orthorhombic Hg8SSeTe6 (space group Pmm2) / MACE-MPA-0+D3(BJ) (machine-learned potential) / Debye temperature derived from elastic moduli 128.7 K
orthorhombic ordered SnS1.5Te0.5 (space group Ima2), In(Sn) (next to 4 S and 2 Te), 1 out of 8 / SevenNet-0+D3(BJ) (machine-learned potential) / substitutional energy -0.23 eV
cubic In4AsN3 (space group P-43m), Sn(N), 1 out of 12 / PBE / average distance from the dopant site to its 4 nearest neighbors 2.867 angstrom / lattice volume change on a per-atom basis 4.743 %
CoWP (space group Pnma), (001) surface, 13.4 Å film / PBE (remark: doubtful: it includes the strain energy of another functional's geometry) / E_surf 2.43 J/m^2
orthorhombic TaMo (space group Cmmm) / PBEsol / N(E) within ~0.4 eV of E_F 0.692 states/eV per atom
Si3C2Sn (space group P1) / PET-OMat-S (machine-learned potential) / V/N 15.3 Å³ per atom
cubic Cs2SeBr6 (space group Fm-3m), Ba(Cs), 1 out of 8 / PBEsol (remark: doubtful) / substitutional energy -1.71 eV
rhombohedral MgZnSn2O6 (space group R3), Sn(Mg)^{×}, pure-element reservoirs, 40-atom supercell / SevenNet-0 (machine-learned potential) / E_form 4.44 eV
cubic BaMoO3, Ba(Mo)^{×}, pure-element reservoirs, 35-atom supercell / LDA (remark: doubtful: it includes the strain energy of another functional's geometry) / E_form 1.11 eV
monoclinic Y2AlSnSi2 (space group C2/m), (0 1 0)-oriented surface, t_film = 6.2 Å / PET-OMat-S (machine-learned potential) / E_surf 0.91 J/m^2
In3PAsSb, (100)-oriented slab, film thickness ca. 9 Å, Miller indices {100} in the underlying tetragonal lattice, N substitution at the outermost As positions / SCAN / E_vac − E_F 4.91 eV
orthorhombic TiIr2NbO8 (space group Cmmm), F(O) (next to 2 Ir and 1 Ti), 1 out of 16 / PBE / substitutional energy -0.30 eV
hexagonal K2CdZnBi2 (space group P-6m2), (11-20)-oriented surface, t_film = 7.2 Å / PBEsol / E_surf 0.38 J/m^2
HfZrO4 (space group P21/m), neutral H interstitial, 24-atom cell, from the pure elements / PBE (remark: doubtful: it includes the strain energy of another functional's geometry) / E_form 2.96 eV
zinc-blende ScN, (1 1 0)-oriented surface, t_film = 8.6 Å / PBEsol / IP 3.59 eV
Au, (001)-oriented slab, about 10 Å thick, with platinum in place of the outermost gold / RPBE / E_vac − E_F 5.66 eV
tetragonal PbTi2SnO6 (space group P4mm), F(O) (1-fold site), F doping level: 16.7% / HSEsol / computed HOMO-LUMO gap 1.465 eV / total magnetization of the cell 0.990 μ_B / highest spin magnetic moment among all atomic sites 0.892 μ_B
hexagonal ordered W0.5Mo0.5S2 (space group P-6m2), Cu(i)^{×}, pure-element reservoirs, 24-atom supercell / MS2 (remark: doubtful: it includes the strain energy of another functional's geometry) / E_form 1.84 eV
Pb3C2Sn (space group C2221) / PBEsol / V/N 24.6 Å³ per atom
orthorhombic Cs2AgAuO2 (space group Fmmm) / r2SCAN+rVV10 / speed of sound (shear waves, polycrystal) 1.278 km/s / Debye temperature derived from elastic moduli 143.8 K
monoclinic Mg2Ti3O8 (space group C2/m), (1 0 0)-oriented surface, t_film = 4.9 Å / PBE+U / IP 5.23 eV
cubic ordered Mg0.25Zn0.75Se (space group Pm-3m) / PBE / arithmetic mean of the Voigt and Reuss shear moduli 34.00 GPa / modulus of elasticity (Hill average) 87.31 GPa / highest Gamma-point phonon wavenumber of the calculated cell 225.6 cm^-1 / Poisson's ratio (Voigt–Reuss–Hill average) 0.284 / v_L (polycrystal) 4.472 km/s / speed of sound (shear waves, polycrystal) 2.457 km/s
CuPt-ordered GaP0.5As0.5 (space group R3m), (11-20)-oriented surface, t_film = 11.8 Å / PBEsol+D3(BJ) (remark: doubtful: it includes the strain energy of another functional's geometry) / E_surf 1.09 J/m^2
orthorhombic Au2O3 (space group Fdd2) / HSE06@PBE / computed direct gap E_g,dir 2.778 eV